First-principles data

Task: estimate the DD-PBE0 on HSE06 geometries result for a Cd substitutional on Ga next to a Cd substitutional on Ga in zincblende GaP (charge -1, spin 1/2, about C2v symmetry, nucleus: Cd with 4 P at 2.48 to 2.52 Å, part of the defect, 2.52 Å from the atom with the most spin, mean of 2 alike) (remark: the isotropic part lacks core polarization).
Answer: isotropic ¹¹¹Cd hyperfine coupling a 97.3 MHz and axial ¹¹¹Cd hyperfine coupling b (A∥ = a + 2b) -23.7 MHz

Task: estimate the PBEsol on HSE06 geometries result for a Cd substitutional on Si in α-quartz SiO2 (charge +1, spin 3/2, about C1 symmetry, nucleus: Cd with 5 O at 2.02 to 2.49 Å, part of the defect, 3.08 Å from the atom with the most spin) (remark: a lower, rearranged state exists; the isotropic part lacks core polarization).
Answer: isotropic ¹¹¹Cd hyperfine coupling a 64.1 MHz and axial ¹¹¹Cd hyperfine coupling b (A∥ = a + 2b) 2.71 MHz

Task: estimate the r2SCAN on HSE06 geometries result for a Cd substitutional on Al in sapphire (Al2O3) (charge +1, spin 1, about C3 symmetry, nucleus: Cd with 6 O at 2.04 to 2.15 Å, part of the defect, 2.15 Å from the atom with the most spin) (remark: the isotropic part lacks core polarization).
Answer: isotropic ¹¹¹Cd hyperfine coupling a 326 MHz and axial ¹¹¹Cd hyperfine coupling b (A∥ = a + 2b) 3.99 MHz